Simulation summary

According to HSE, oxygen vacancy with 2 incorporated hydrogen atoms near the interface of amorphous HfO₂ on amorphous InGa₃Zn₂O₈ (0.1 Å into the amorphous HfO2 from interface 2) (remark: one site in one model; the defect moves or rebonds away from this site; a lower structure may be missing; includes a wider rearrangement of the stack; not checked against measurements) has a −ΔE for the capture of 2 free H atoms, with q = +2 before and after capture of 4.17 eV.
According to HISS, an O vacancy with added 2 H near the interface of amorphous SiO2 on amorphous InGaZnO4 (model 2) (1.3 Å into the amorphous InGaZnO4 from interface 2) (remark: one site in one model; a lower structure may be missing; the passivant doesn't stay bonded at the defect; an unsure charge correction; not checked against measurements) has a −ΔE for the capture of 2 free H atoms, EF at the VBM of a-InGaZnO₄ of 11.61 eV and an energy released on binding 2 free H atoms, for EF at mid-gap of amorphous InGaZnO₄ of 8.06 eV.
According to HISS, oxygen vacancy with 2 incorporated hydrogen atoms near the interface of amorphous Al₂O₃ on amorphous InGaZnO₄ (0.7 Å into the amorphous InGaZnO4 from interface 2) (remark: one site in one model; not checked against measurements) has a −ΔE for the capture of 2 free H atoms, with q = +1 before and after capture of 4.55 eV and a −ΔE for the capture of 2 free H atoms, with q = 0 before and after capture of 5.09 eV.
At the HISS level, an O vacancy with added 2 H near the interface of amorphous Al2O3 on amorphous InGa3Zn2O8 (0.4 Å into the amorphous Al2O3 from interface 2) (remark: one site in one model; not checked against measurements) shows a −ΔE for the capture of 2 free H atoms, with q = +1 before and after capture of 3.47 eV.
At the HISS level, an O vacancy with added 2 H near the interface of amorphous Al2O3 on amorphous InGaZn4O7 (0.7 Å into the amorphous Al2O3 from interface 1) (remark: one site in one model; includes a wider rearrangement of the stack; a lower structure may be missing; not checked against measurements) shows a −ΔE for the capture of 2 free H atoms, with q = +2 before and after capture of 5.00 eV and an E_bind(2 H) referenced to free atoms, positive for binding, at EF = EC of a-InGaZn₄O₇ of 5.00 eV.
According to HSE, a regular Si-Si bond with added 2 H near the interface of SiO2 on Si(001) (model 2) (1.9 Å into the Si from interface 1) (remark: one site in one model; not checked against measurements) has a −ΔE for the capture of 2 free H atoms, with q = +2 before and after capture of 4.59 eV and a −ΔE for the capture of 2 free H atoms, with q = +1 before and after capture of 4.19 eV.
According to r²SCAN, oxygen vacancy with 2 incorporated hydrogen atoms near the interface of amorphous HfO₂ on amorphous In₂O₃ (1.0 Å into the amorphous HfO2 from interface 1) (remark: one site in one model; a lower structure may be missing; the passivant doesn't stay bonded at the defect; not checked against measurements) has a −ΔE for the capture of 2 free H atoms, EF at the VBM of a-In₂O₃ of 8.73 eV, an energy released on binding 2 free H atoms, for EF at mid-gap of amorphous In₂O₃ of 7.60 eV and an E_bind(2 H) referenced to free atoms, positive for binding, at EF = EC of a-In₂O₃ of 6.48 eV.
At the HISS level, oxygen vacancy with 2 incorporated hydrogen atoms near the interface of amorphous HfO₂ on amorphous InGaZn₄O₇ (0.9 Å into the amorphous InGaZn4O7 from interface 2) (remark: one site in one model; a nearby site is lower; a lower state of another sort isn't counted; a lower structure may be missing; the passivant doesn't stay bonded at the defect; not checked against measurements) shows a −ΔE for the capture of 2 free H atoms, EF at the VBM of a-InGaZn₄O₇ of 11.57 eV and an energy released on binding 2 free H atoms, for EF at mid-gap of amorphous InGaZn₄O₇ of 8.18 eV.
According to HSE, oxygen vacancy with 2 incorporated hydrogen atoms near the interface of amorphous Al₂O₃ on amorphous In₃GaZn₂O₈ (6.7 Å into the amorphous In3GaZn2O8 from interface 2) (remark: one site in one model; the defect moves or rebonds away from this site; a lower structure may be missing; the passivant doesn't stay bonded at the defect; not checked against measurements) has a −ΔE for the capture of 2 free H atoms, with q = +2 before and after capture of 4.81 eV.
At the HSE level, an O vacancy with added 2 H near the interface of amorphous Al2O3 on β-Ga2O3(-201) (1.1 Å into the β-Ga2O3 from interface 1) (remark: one site in one model; not checked against measurements) shows a −ΔE for the capture of 2 free H atoms, with q = +2 before and after capture of 5.86 eV and a binding energy (positive if bound) relative to 2 free H atoms (Fermi level at the CBM of β-Ga2O3) of 2.23 eV.
According to HISS, a near-interface O vacancy with 2 incorporated H atoms in an amorphous Al₂O₃/bixbyite In₂O₃(001) stack (4.7 Å into the bixbyite In2O3 from interface 1) (remark: one site in one model; the passivant doesn't stay bonded at the defect; not checked against measurements) has a binding energy (positive if bound) relative to 2 free H atoms (Fermi level at the VBM of bixbyite In2O3) of 10.31 eV and a binding energy (positive if bound) relative to 2 free H atoms (Fermi level at mid-gap of bixbyite In2O3) of 6.76 eV.